Within vdW-DF2, In on the Cd site (site 3 of 3) in ordered Cd0.5Hg0.5Te in P3m1 (1 in 9) (remark: doubtful: it includes the strain energy of another functional's geometry) is found to have a ΔE_sub of 0.40 eV.

Within r2SCAN-L, MoZrTi2Se7Te in Pm is found to have a computed electronic band gap of 0.00 eV.

Within HSE, the (11-20) surface of Au2Sb in P63/mmc (6.2 Å film) (remark: doubtful: it includes the strain energy of another functional's geometry) is found to have a surface energy of 0.72 J/m².

Within r²SCAN, ordered ScAs0.5Sb0.5(110) in P4/mmm (11.2 Å film) is found to have an ionization potential of 4.41 eV.

ZnAgCr4Te2Se6 in R3m was studied in r²SCAN, where its ρ_calc equals 5.834 g/cm^3, its mean distance to the closest neighbouring atom equals 2.532 Å, its unit-cell edge length a equals 7.646 Å, its unit-cell parameter c equals 18.72 Å, its average distance d_avg from Te to the 4 nearest atoms equals 2.695 Å and its average distance d_avg from Se to the 4 nearest atoms equals 2.547 Å.

Within BLYP, Ta on the Mo site in A15 Mo3Ge (1 in 24) (remark: doubtful: it includes the strain energy of another functional's geometry) is found to have a ΔE_sub of -0.29 eV.

InTl2N3O6 in C2 was studied in r²SCAN, where its atomic volume equals 16.1 A^3/atom.

Within GGA-PBEsol, Ta on the Al site in rhombohedral lanthanum aluminum oxide in R-3c (1 in 8) is found to have a ΔE_sub of 4.18 eV.

Sb on the Ni site in H2NiC2N4 in Pnnm (1 in 4) was studied in TPSS, where its cell spin magnetic moment equals 5 Bohr magnetons and its maximum local spin moment equals 1.432 Bohr magnetons.

Within optB88-vdW, Sn2ZrHfS8 in C2/m is found to have a computed energy gap between occupied and unoccupied states of 0.129 eV.

Within r2SCAN+SOC, ZnAgYLa in F-43m (remark: doubtful: it includes the strain energy of another functional's geometry) is found to have a formation energy per atom of -0.31 eV atom⁻¹.

Within GGA-PBEsol, a neutral Al vacancy (5-fold site) in Al6PtSr in P4/mmm (32-atom cell, from the pure elements) (remark: doubtful) is found to have a formation enthalpy of 1.22 eV.

A neutral Pd-on-Sn antisite defect in Sn2Pd in Fm-3m (24-atom cell) was studied in vdW-DF3-opt1 (remark: doubtful), where its mean density of states in a window of roughly ±0.4 eV centred on EF equals 0.453 states/eV per atom.

Within r²SCAN, potassium hexafluoroiridate(IV) (K2IrF6) in P-3m1 is found to have a maximum local spin moment of 0.603 Bohr magnetons.

A neutral Pd vacancy (8-fold site) in Pd3AgCu2 in P4/mmm (24-atom cell, from the pure elements) was studied in HSE (remark: doubtful: it includes the strain energy of another functional's geometry), where its formation enthalpy equals 1.28 eV.

Zn8SSe7 in R3m was studied in HSE, where its unit-cell edge length a equals 4.008 Å and its unit-cell parameter c equals 78.50 Å.

Within r2SCAN+SOC, the (100) surface of ZrNbGa in I4/mmm (3.8 Å film) is found to have a WF of 3.73 eV.

Within HSE, Cr substituting for Si in TaSi2 in P3212 (1 in 18) (remark: doubtful: it includes the strain energy of another functional's geometry) is found to have a ΔE_sub of 1.88 eV.

Within AM05, Zn on the Al site (next to 4 Rh and 4 Ru) in Al4RhRu3 in P4/mmm (1 in 16) is found to have a mean density of states in a window of roughly ±0.4 eV centred on EF of 0.621 states/eV per atom.

Ag6Cu in R-3m was studied in SOGGA, where its mean density of states in a window of roughly ±0.4 eV centred on EF equals 0.267 states/eV per atom.

Au5Ga2Ge2 in C2/m was studied in BEEF-vdW, where its mean density of states in a window of roughly ±0.2 eV centred on EF equals 0.380 states/eV per atom.

Within r2SCAN+rVV10, Cl on the Te site in zinc telluride (ZnTe) (3.7% Cl) is found to have a computed largest gap near EF of 1.452 eV and a computed energy gap between occupied and unoccupied states of 0.000 eV. Measurements on undoped ZnTe (F-43m) find a band gap of 2.26 eV (bulk).

Ta2CrRu in Fm-3m was studied in rev-vdW-DF2, where its mean density of states in a window of roughly ±0.4 eV centred on EF equals 0.434 states/eV per atom.

TaZrC(110) in C2/m (12.1 Å film) was studied in r²SCAN, where its mean distance to the closest neighbouring atom equals 2.173 Å, its film thickness (nucleus to nucleus) equals 11.36 Å and its minimum interatomic distance equals 2.070 Å.